Crystal  Space group  Functional  States at the Fermi level [per eV per atom]
LaMgAuIn  F-43m  DFT-r2SCAN  0.37
AgAu7Ga3  C2/m  DFT-r2SCAN  0.30
La3RhAg2In3  P-62m  DFT-r2SCAN  0.83
Ba2PdPtBi4  Amm2  r2SCAN+rVV10  0.34
SrGa4  I4/mmm  DFT-r2SCAN  0.18
LaNi4P2  P42/mnm  DFT-r2SCAN  0.87
CoGeON  P4/mmm  DFT-r2SCAN  0.21
CaLa3N  Pm-3m  r2SCAN+rVV10  1.13